First-principles data

SrAg2In3 (C2/m)
functional: r2SCAN meta-GGA
average volume per atom: 25.1 Å³ per atom